Formula  Symmetry  System  Functional  Remark  Result
EtCpH* → EtCp* + H* on the Ir(211) surface  -  EtCpH: 1-ethylcyclopentadiene  harmonic transition-state theory on rev-vdW-DF2  this method missed its lab check on barriers  log10(kf/s⁻¹) at 200 °C 6.9; log10(kf/s⁻¹) at 300 °C 8.0; log10(kf/s⁻¹) at 400 °C 8.7; common logarithm of the rate constant of the back reaction in s⁻¹ per site, at 300 °C and unit coverages 4.0; log10 of the reaction probability per incident gas molecule at 300 °C 0.0
InGaZnO4 quenched into the amorphous state at 3 K ps⁻¹  -  In atom (neighbours O at 2.05, 2.14, 2.29 and 2.41 Å; nearest metal Ga at 3.03 Å; 2.38 Å from the defect) with the most spin in its sphere at an O vacancy holding one H (charge 0; as H on metal; the missing O was bonded to 2 In, 1 Ga and 1 Zn; nearest metals In at 1.6 Å, Ga at 2.3 Å, Zn at 2.3 Å, In at 2.4 Å and Ga at 3.4 Å)  LAK on r²SCAN geometries  not checked against measurements; a learned potential made the glass; it may ionize in a larger cell; the isotropic part lacks core polarization; this form is never the stable one in HSE06  isotropic part of the ¹¹⁵In hyperfine tensor 7766 MHz; principal ¹¹⁵In hyperfine coupling constant of least magnitude 7651 MHz; principal value of A(¹¹⁵In) with the second-largest magnitude 7654 MHz; strongest principal hyperfine coupling to the indium-115 nucleus 7993 MHz
gas-phase dissociation YCl3(NHMe2) → YCl2(NHMe2) + Cl  -  -  ωB97M-V//ωB97X-D3(BJ)  not checked against measurements  bond cleavage energy at 0 K 5.80 eV
amorphous Al2O3 with 7.2 OH per nm²  -  reaction O-H* + HfCl4 → O-HfCl3* + HCl at a full inhibitor layer of butylphosphonic acid (bound by BuPO3H2 + OH* → PC4H10O3* + H2O; 5.4 per nm²), 1.11 nm² cell  r²SCAN+rVV10  not checked against measurements; from a constrained structure, not a true saddle; one patch of a glass that a learned potential made; the reference layer relaxed to a lower form; the slab has a lower form  transition-state energy relative to the separated reactants 6.11 eV; ΔE‡ (from the adsorbed state) 6.52 eV; ΔETS, inhibited minus uninhibited surface, each at its best site 7.80 eV
quartz (silica)  P3_221  nitrogen in an interstitial position (N_i), net spin 0 μB at charge +1 and 1 μB at charge 0  DD-r²SCAN  a lower electronic state was found  trap level Et − Ev (0/+) 3.75 eV; trap depth Ec − Et (0/+) 6.83 eV
reaction [CrO2(OH)2] + HF ⇌ [CrO2F(OH)] + H2O in aqueous solution  -  -  r²SCAN-D4/SMD//B3LYP-D4 with no outer waters  not checked against measurements, and ωB97M-V/SMD's mean absolute error on binding constants is 8.1 log units  log K at 25 °C 1.6
V_O near the a-HfO2/a-InGa3Zn2O8 interface  -  0.7 Å into the amorphous InGa3Zn2O8 from interface 1, at a site bonded to 1 Ga + 1 Hf + 1 Zn, Fermi level at the VBM of amorphous InGa3Zn2O8, against O2 molecules  r2SCAN  one site in one model; not checked against measurements  E_form(q = 0) 3.39 eV
hydroxylated monoclinic HfO2(-111) with 2.3×10¹⁴ terminal and 2.3×10¹⁴ bridging OH/cm²  -  etch step *Hf + *OH + HF(g) + NH3(g) → *Hf-F + H2O(g) + NH3(g) (HF turning OH into H2O, with NH3 as the proton's relay), 1.31 nm² cell  HSE06-D3(BJ)//r²SCAN+rVV10  not checked against measurements; no saddle was found; the barrier from the intact adsorbed state is unknown  overall barrier height with desorption, max(Ej − Ei) for state j after state i 1.87 eV
o-Hf0.5Zr0.5O2(100) on a-SiO2  -  Zr atom (bonded to 6 O at 2.01 to 2.36 Å; 2.2 Å from the defect's centre; 3.7 Å into the orthorhombic Hf0.5Zr0.5O2 from the interface) at an O vacancy (charge 0; 1.8 Å into the orthorhombic Hf0.5Zr0.5O2 from the interface) in a stack  r²SCAN ΔSCF on HSE06 geometries  atoms' shifts narrowly missed their lab check; one small model of the interface; the alloy is an ordered stand-in  core-level Zr 3d binding-energy shift (relative to the mean line inside the orthorhombic Hf0.5Zr0.5O2 without the defect) -1.09 eV
pyridine adsorbed on hydroxylated anatase TiO2(001), with 4.7 terminal OH per nm²  -  coverage 0.78 per nm², intact  r²SCAN+rVV10  the real surface's reconstruction is left out  q_ads (Bader, net) 0.11 e; adsorption-induced vacuum level shift -0.87 eV
Rh6 cluster adsorbed on graphene  -  unreacted with the surface  PBEsol  the same calculation in r2SCAN+rVV10 missed its lab check  energy of the heaped or upright form less the flat-lying form -0.61 eV
gaseous TiCp(OH)2  -  name: (cyclopentadienyl)dihydroxotitanium  B2GP-PLYP-D3(BJ)//ωB97X-D3(BJ)  not checked against measurements; a ground state's spin is unsure  adiabatic EA -0.10 eV; vertical electron detachment energy of the anion 0.51 eV
indium gallium oxide (amorphous, 2 In per 1 Ga)  -  O atom (bonded to 2 In and 2 Ga; 2.82 Å from the defect) at an O vacancy holding two H (charge 0; as two H on metals; the missing O was bonded to 3 In and 1 Ga; nearest metals Ga at 1.9 Å, In at 2.2 Å, In at 2.3 Å, In at 2.5 Å and In at 3.4 Å)  r2SCAN  such values missed their lab check; a learned potential made the glass  ¹⁷O C_Q -2.35 MHz; EFG asymmetry parameter η 0.19
SiHF3(ads) on IrSi(011) (b < a < c setting) with outermost Si layer  -  -  r²SCAN+rVV10//rev-vdW-DF2  the same calculation in rev-vdW-DF2 missed its lab check  adsorption energy ΔE_ads (exothermic negative) -0.32 eV; formation energy relative to HF(g), SiH4(g) and H2(g) -4.47 eV
WOCl2 adsorbed on Si-terminated t-WSi2(112)  -  -  optB88-vdW//rev-vdW-DF2  the same calculation in rev-vdW-DF2 missed its lab check; some starts fell apart, so it may be short-lived  adsorption energy ΔE_ads (exothermic negative) -3.97 eV; ΔE_form (ref. W(s), HCl(g), H2O(g), H2(g)) -2.77 eV
amorphous organosilicate dielectric (SiCOH) averaging 0.67 methyl groups per silicon atom (simulated as Si27C18O45H54)  -  one H2O molecule, at one cell's bottleneck, centred 2 Å from the nearest atom of the undisturbed glass, closest contact H to H 2.08 Å, at the transition state  r²SCAN+rVV10  the glass is a bond-switching model; a lower path may be missing  harmonic wavenumber ν̃ of the highest-frequency guest mode in a rigid glass matrix 3840 cm⁻¹; harmonic wavenumber ν̃ of the 2nd highest guest mode in a rigid glass matrix 3740 cm⁻¹; 3rd highest guest harmonic frequency in the frozen-host approximation 1600 cm⁻¹; harmonic wavenumber ν̃ of the 4th highest guest mode in a rigid glass matrix 320 cm⁻¹; harmonic wavenumber ν̃ of the 5th highest guest mode in a rigid glass matrix 300 cm⁻¹; harmonic wavenumber ν̃ of the 6th highest guest mode in a rigid glass matrix 200 cm⁻¹
pristine W(110)  -  reaction Hf(MeCp)2Me(OMe) → Hf(MeCp)2(OMe)* + Me* (Hf(MeCp)2Me(OMe) = methoxo(methyl)bis(methylcyclopentadienyl)hafnium) at a full inhibitor layer of butanal (bound by butanal → C4H7O* + ½ H2; 4.0 per nm²), less one molecule per cell,, 1.48 nm² cell, gas at 10 Pa  transition-state theory on rev-vdW-DF2//r²SCAN+rVV10  not checked against measurements; from a constrained structure, not a true saddle; the inhibitors move aside, over an unknown barrier; the product can fall back, so it assumes a further step that takes 1 s; with estimated vibrations  log10 of the net rate per site in s⁻¹ at 150 °C, for this reaction in the absence of competing ones -37.2; log10 of the net rate per site in s⁻¹ at 250 °C, for this reaction in the absence of competing ones -33.4; log10 of the net rate per site in s⁻¹ at 350 °C, for this reaction in the absence of competing ones -30.8
gas-phase ion-pair formation e⁻ + SiMe3(NEtMe) → SiMe2(NEtMe)⁺ + CH3⁻ + e⁻  -  -  PBE0-D3(BJ)//ωB97X-D3(BJ)  not checked against measurements  thermodynamic threshold energy at 0 K 9.19 eV
HF2⁻-mediated In–N bond scission in the InN model cluster In(OH)F(H2O)-NHIn(OH)2(H2O) in water  -  3 further explicit waters, etchant at 1 mol/L, an alternative to the lowest path found, a path on which the metal first binds the new group  ωB97M-V/C-PCM//B3LYP-D4  this method missed its lab check; the metal has fewer neighbors than in many solids, so may react far more easily than its film; the metal may hold too few waters; ωB97M-V's barriers on metals are below measured ones; forms with a further bridge, which can be much lower, were left out  Gibbs free energy barrier at 25 °C (largest rise from the reactants or any preceding minimum) 80.3 kJ mol⁻¹
dissociative ionization of gas-phase SiBrI3 by electron impact to give SiI3⁺ + Br + 2e⁻  -  -  B2GP-PLYP-D3(BJ)//ωB97X-D3(BJ)  not checked against measurements  thermodynamic threshold energy at 0 K 10.70 eV
gaseous Ni(CO)4  -  name: tetracarbonylnickel  B2GP-PLYP-D3(BJ)//ωB97X-D3(BJ)  this method's mean absolute error is over its lab check's limit; the double hybrid and the other functionals disagree  adiabatic ionization energy (AIE) 10.26 eV
amorphous multicomponent oxide with In, Ga and Zn cations in a mole ratio of 4:1:1  -  In atom (with a share of the trapped electrons; neighbours O at 2.08, 2.15 and 2.16 Å; nearest metal Zn at 2.74 Å; 1.78 Å from the defect) at an O vacancy holding one H (charge -1; as H on metal; the missing O was bonded to 1 In and 2 Ga; nearest metals Zn at 1.7 Å, In at 1.8 Å, In at 2.3 Å, In at 2.4 Å and Ga at 3.5 Å)  r2SCAN  such values missed their lab check, which had only other elements; a learned potential made the glass; metals trap two of the electrons, and in HSE06 such forms are almost never as stable as charge +1  indium-115 quadrupolar coupling C_Q -302 MHz; EFG asymmetry parameter η 0.53
reaction AsOF2(g) → AsOF(g) + F(g)  -  -  CCSD(T)//ωB97X-D3(BJ)  not checked against measurements  bond cleavage energy at 0 K 2.37 eV
F-loss channel forming PbO⁻ in DEA to gaseous PbOF  -  -  r²SCAN-D4//ωB97X-D3(BJ)  not checked against measurements  thermodynamic threshold energy at 0 K 2.08 eV
reaction hfac* + O* → CF3C(O)CC(CF3)O* + OH* on Cu(111)  -  hfac: hexafluoroacetylacetonate  harmonic transition-state theory on optB88-vdW//rev-vdW-DF2  the same calculation in rev-vdW-DF2 missed its lab check on barriers  log10(kf/s⁻¹) at 200 °C, per site at unit coverages 5.6; log10(kf/s⁻¹) at 300 °C, per site at unit coverages 6.7; log10(kf/s⁻¹) at 400 °C, per site at unit coverages 7.6; common logarithm of the rate constant of the back reaction in s⁻¹ per site, at 300 °C and unit coverages 5.9
O vacancy near the interface of monoclinic HfO2 with its (001) face on amorphous SiO2  -  1.5 Å into the monoclinic HfO2 from interface 1, at a site bonded to 3 Hf  HSE06  one site in one model; this method missed its lab check  isotropic hyperfine coupling constant A_iso of the 177Hf nucleus with the most spin density, charge state +1 206.6 MHz
an adatom of Cl on free-standing monolayer SnSe (puckered)  -  -  r²SCAN+rVV10  not checked against measurements  neutral defect formation energy referenced to Cl2 gas -1.10 eV
N on O's site in amorphous In-Ga-Zn oxide (In:Ga:Zn = 1:3:2)  -  at an O site originally bonded to Ga at 1.79 Å, Zn at 1.94 Å, Zn at 2.10 Å, In at 2.41 Å, Fermi level at the conduction band minimum, against ½N2 and ½O2  HSE06 (relaxed in HSE06)  a learned potential made the glass; not checked against measurements, and a related check on crystals missed; one site in one model  E_form, charge state 0 4.89 eV; E_form, charge state -1 3.84 eV
interstitial O in amorphous In-Ga-Zn oxide (In:Ga:Zn = 4:2:3)  -  at a site where it rests at charge 0 as a peroxide ion, with O bonded to In at 2.12 Å, In at 2.20 Å, In at 2.55 Å, and O bonded to Zn at 1.94 Å, In at 2.18 Å, Ga at 2.23 Å  HISS  a learned potential made the glass; not checked against measurements, and a related check on crystals missed; one site in one model; includes a lasting rearrangement of the glass  trap depth Ec − Et (2−/0) 1.19 eV; trap level Et − Ev (2−/0) 2.12 eV
SnCl4⁻ + H2O⁺ ion-pair channel of gas-phase SnCl4(OH2) under electron impact  -  -  ωB97M-V//ωB97X-D3(BJ)  not checked against measurements  thermodynamic threshold energy at 0 K 10.33 eV
cubic NiSi2 (nickel disilicide)  Fm-3m  free-standing [110] NW (diameter 1.02 nm), 24 atoms per repeat, as Ni8Si16  PBEsol on rescaled r²SCAN geometries  this method missed its lab check on elements' work functions  work function Φ 4.77 eV
Rh(PF3)2 on Rh(211)  -  -  optB88-vdW//rev-vdW-DF2  the same calculation in rev-vdW-DF2 missed its lab check; some starts fell apart, so it may be short-lived  ΔE_form (ref. Rh(s), HF(g), PH3(g), H2(g)) -6.24 eV